Computed values

## AuNiZn4 (space group C2/m)
r2SCAN meta-GGA results
calculated band gap with spin-orbit coupling: 0.00 eV

## Pt5Be4Zn (space group P4/mmm)
r2SCAN meta-GGA results
calculated band gap with spin-orbit coupling: 0.00 eV

## Pt3Sr2Zn5 (space group Ibam)
r2SCAN meta-GGA results
calculated band gap with spin-orbit coupling: 0.00 eV

## Ag2AlGeTe4 (space group Pmn21)
r2SCAN+rVV10 results
calculated band gap with spin-orbit coupling: 0.00 eV

## Nb4SnTa (space group C2/m)
r2SCAN meta-GGA results
calculated band gap with spin-orbit coupling: 0.00 eV

## SrCaZn2Sn2 (space group P-3m1)
HSE06 hybrid DFT results
calculated band gap with spin-orbit coupling: 0.00 eV

## Ir2Nb3Ru3 (space group Pmmm)
r2SCAN meta-GGA results
calculated band gap with spin-orbit coupling: 0.00 eV

## Sr2Pd2Pb (space group C2/c)
r2SCAN meta-GGA results
calculated band gap with spin-orbit coupling: 0.00 eV